First-principles data

| Formula | Space group | Case | Theory | Remark | Energy of formation [eV] |
|---|---|---|---|---|---|
| HfTi2N4 | Cmcm | neutral Ti vacancy, 42-atom cell, from the pure elements | LDA | doubtful: it includes the strain energy of another functional's geometry | 9.9 |